{"compound": "Ga4SnO8", "space_group": "No. 12", "method": "HSE06", "calculated energy gap [eV]": 4.06}